DFT results

| Compound | Case | Theory | Remark | In 1s XPS binding energy shift (initial-state approximation) referenced to the mean of all In sites in the defect-free film [eV] | Initial-state In 1s core-level shift (CLS) from the same atom's binding energy in the pristine structure [eV] |
|---|---|---|---|---|---|
| amorphous In-Ga oxide (In:Ga = 2:1) | In atom (bonded to 5 O; 3.55 Å from the defect) at an O vacancy with one H 4.1 Å away (charge -1; as H on metal; the missing O was bonded to 1 In and 2 Ga; the metals nearest to the vacant site are In at 1.6 Å, In at 1.6 Å, In at 2.9 Å, In at 3.2 Å and Ga at 3.5 Å) | DFT (r2SCAN) | not checked against measurements; a learned potential made the glass; metals trap two of the electrons, and in HSE06 such forms are almost never as stable as charge +1; without the cell's charged background, about 0.2 eV higher per unit of positive charge; with the core hole its sign may differ | 0.14 | -0.08 |
| amorphous In-Zn-O with In:Zn = 2:1 | In atom (bonded to 5 O; 2.74 Å from the defect) at interstitial H (charge -1; as a hydroxyl; nearest metals Zn at 2.1 Å, Zn at 2.4 Å, In at 2.7 Å, In at 2.8 Å and In at 2.9 Å) | DFT (r2SCAN) | not checked against measurements; a learned potential made the glass; it may ionize in a larger cell; metals trap two of the electrons, and in HSE06 such forms are almost never as stable as charge +1; without the cell's charged background, about 0.2 eV higher per unit of positive charge; with the core hole its sign may differ | -0.09 | 0.21 |